Calculated properties

Formula & Symmetry & Theory & Remark & Result \\
\hline
Ho$_{3}$Rh$_{9}$Sn$_{3}$Si$_{2}$ & P$\bar{6}$2m & DFT-r2SCAN & 4f levels left out & calculated SOC-corrected band gap 0.00 eV \\
C$_{10}$H$_{12}$Cl$_{2}$CuN$_{4}$O$_{2}$ & P$\bar{1}$ & DFT-HSE06 & - & calculated E$_{gap}$ 3.32 eV \\
HoCoGa & Pnma & DFT-r2SCAN & - & G-modulus 47.8 GPa; Young's modulus 120 GPa; Poisson coefficient 0.26; crystal density 9.18 g/cm3; bulk modulus (K) 82.5 GPa; elastic anisotropy index Aᵁ 0.25 \\
Li$_{3}$PuS$_{3}$ & R$\bar{3}$ & DFT-r2SCAN & - & magnetic moment 0.71 μB per atom \\
PtAgAu & C2/m & DFT-r2SCAN & - & ħω_p 5.62 eV; Fermi-surface rms average of v$_{F}$ 7.07 ×10⁵ m/s; ρλ 12.6 ×10⁻¹⁶ Ω m²; ω$_{p}$,min 4.94 eV; plasma frequency along the direction where it is highest 6.17 eV; product of resistivity and electron mean free path along the most favourable axis 11.4 ×10⁻¹⁶ Ω m² \\
NbW4Mo3 & Pmmm & DFT-r2SCAN & - & single-crystal elastic constant C11 499 GPa; single-crystal elastic constant C12 174 GPa; single-crystal elastic constant C13 174 GPa; single-crystal elastic constant C22 455 GPa; single-crystal elastic constant C23 220 GPa; single-crystal elastic constant C33 450 GPa \\
Tl$_{2}$IrF$_{6}$ & P$\bar{3}$m1 & DFT-HSE06 & - & calculated E$_{gap}$ 1.96 eV \\
Sc$_{2}$Fe$_{2}$GeSiC & Cm & DFT-r2SCAN & - & number of 3d electrons per scandium atom in filled states 1.9; E$_{F}$-referenced center of mass of the occupied Sc 3d partial DOS -2.40 eV; number of 3d electrons per iron atom in filled states 6.8; E$_{F}$-referenced center of mass of the occupied Fe 3d partial DOS -2.84 eV; number of 4s electrons per germanium atom in filled states 1.4; E$_{F}$-referenced center of mass of the occupied Ge 4s partial DOS -9.40 eV \\
CsBiSnBr$_{6}$ & P312 & r²SCAN+rVV10 & - & magnitude of the Bi quadrupole coupling constant 16.2 MHz; highest-frequency Bi NQR line 2.70 MHz; electric field gradient V$_{zz}$ at Sn -0.094 ×10²¹ V/m²; EFG asymmetry (Sn) 0.00; electric field gradient V$_{zz}$ at Br -16.5 ×10²¹ V/m²; EFG asymmetry (Br) 0.96 \\
SrAgAl$_{2}$Si & Imm2 & DFT-r2SCAN & - & imaginary part of the interband dielectric function at 3 eV 19; imaginary part of the interband dielectric function at 5 eV 5.4 \\
RuSbO4 & P2_1/c & DFT-r2SCAN & - & formation enthalpy -1.35 eV per atom \\
YMg$_{5}$Ag$_{6}$ & P2/m & DFT-r2SCAN & - & bulk modulus B$_{0}$ 69 GPa \\
CuAuZn$_{2}$ & I$\bar{4}$m2 & DFT-r2SCAN & - & density of states at the Fermi energy including spin-orbit interaction 0.21 per eV per atom \\
MnPd$_{3}$Zn & Cmcm & DFT-r2SCAN & - & number of 3d electrons per manganese atom in filled states 5.5; E$_{F}$-referenced center of mass of the occupied Mn 3d partial DOS -3.20 eV; number of 4d electrons per palladium atom in filled states 9.5; E$_{F}$-referenced center of mass of the occupied Pd 4d partial DOS -2.96 eV; number of 3d electrons per zinc atom in filled states 10; E$_{F}$-referenced center of mass of the occupied Zn 3d partial DOS -7.27 eV \\
TaCo$_{3}$ & R$\bar{3}$m & DFT-r2SCAN & - & small-sphere absorption in water over the 400–700 nm range 6.7 μm²/μm³; small-sphere absorption in water over the 700–1350 nm range 2.7 μm²/μm³ \\
CrRu$_{2}$Zn$_{2}$ & I4/mmm & DFT-r2SCAN & - & magnetization 0.18 T; Fermi-level spin polarization 44 % \\
CaPd$_{3}$ & I4/mmm & DFT-r2SCAN & - & Ca 3d PDOS at E$_{F}$ (states/eV/Ca atom) 0.11; Pd 4d PDOS at E$_{F}$ (states/eV/Pd atom) 0.73 \\
Ni$_{12}$InSb$_{3}$ & P4/mmm & DFT-r2SCAN & - & ħω_p 2.70 eV; Fermi-surface rms average of v$_{F}$ 2.53 ×10⁵ m/s; ρλ 18.6 ×10⁻¹⁶ Ω m²; ω$_{p}$,min 2.08 eV; plasma frequency along the direction where it is highest 2.96 eV; product of resistivity and electron mean free path along the most favourable axis 15.4 ×10⁻¹⁶ Ω m² \\
InAlN$_{2}$ & I$\bar{4}$2d & DFT-r2SCAN & - & Pugh's ratio B/G 1.95; longitudinal sound velocity 7.26 km/s; transverse speed of sound 4.00 km/s; mean sound velocity v$_{m}$ 4.46 km/s; Debye temperature 569 K; lower limit of lattice thermal conductivity 1.6 W/(m K) \\
Zn$_{2}$(OH)$_{3}$Cl & Pnma & DFT-r2SCAN & - & energy above hull (E$_{hull}$) 0.0 meV/atom; crystal binding energy relative to isolated atoms 3.52 eV per atom; crystal density 3.66 g/cm3 \\
La$_{2}$Zn$_{5}$Si$_{3}$ & P4mm & DFT-r2SCAN & - & CIELAB lightness L* 79; CIELAB a* -1; b* (CIELAB color) 0.00; chroma C* 1 \\
La$_{3}$Ga & Pm$\bar{3}$m & DFT-r2SCAN & - & unscreened Drude plasma energy 4.20 eV; lowest plasmon frequency 10.24 eV; plasmonic quality factor −ε$_{1}$/ε$_{2}$ at 633 nm 0.42; percentage of solar radiation absorbed by an opaque slab 32 %; T$_{lum}$ (film thickness 10 nm) 17 %; mean imaginary dielectric constant ε₂ due to interband transitions at wavelengths of 800 to 2500 nm 43 \\
Bi3PSe3 & P21/m & r²SCAN+rVV10 & - & energy above hull (E$_{hull}$) 69 meV/atom; crystal binding energy relative to isolated atoms 3.00 eV per atom; crystal density 7.29 g/cm3; formation energy E$_{f}$ calculated with spin–orbit coupling (SOC) -0.147 eV per atom \\
ScIr$_{2}$Al & P4/mmm & DFT-r2SCAN & - & N(E$_{F}$) 0.11 per eV per atom \\
NiPtAg$_{2}$ & P4mm & DFT-r2SCAN & - & max. atomic-sphere spin moment m$_{s}$ 0.90 μB \\
DyAl & Pbcm & DFT-r2SCAN & - & hyperbolic bandwidth 0.00 eV; mean imaginary dielectric constant ε₂ due to interband transitions at wavelengths of 800 to 2500 nm 42 \\
Ag2PdF5 & C2/c & DFT-r2SCAN & - & G-modulus 14.7 GPa; Young's modulus 40.7 GPa; Poisson coefficient 0.39; crystal density 6.05 g/cm3; bulk modulus (K) 54.8 GPa; elastic anisotropy index Aᵁ 2.3 \\
K$_{5}$NaI$_{6}$ & C2/m & r²SCAN+rVV10 & - & average volume of potassium atoms by Bader partitioning 22.6 Å³; average volume of sodium atoms by Bader partitioning 11.1 Å³; average volume of iodine atoms by Bader partitioning 61.7 Å³ \\
CaIrO3 & Cmcm & DFT-HSE06 & - & largest magnitude of the magnetisation integrated over one Ir-centred atomic sphere 0.49 μB; largest magnitude of the magnetisation integrated over one O-centred atomic sphere 0.14 μB \\
Ca$_{3}$Si$_{2}$As$_{4}$ & P2$_{1}$/c & DFT-r2SCAN & - & average partial charge on calcium by Bader partitioning 1.45 e; average partial charge on silicon by Bader partitioning 0.93 e; average partial charge on arsenic by Bader partitioning -1.55 e \\
Hf$_{6}$NiP$_{2}$ & P$\bar{6}$2m & DFT-r2SCAN & - & formation enthalpy -0.82 eV per atom \\
LaNiPtSn$_{2}$ & P4/nmm & DFT-r2SCAN & - & ħω_p 4.59 eV; Fermi-surface rms average of v$_{F}$ 5.52 ×10⁵ m/s; ρλ 13.7 ×10⁻¹⁶ Ω m²; ω$_{p}$,min 3.97 eV; plasma frequency along the direction where it is highest 4.87 eV; product of resistivity and electron mean free path along the most favourable axis 12.3 ×10⁻¹⁶ Ω m² \\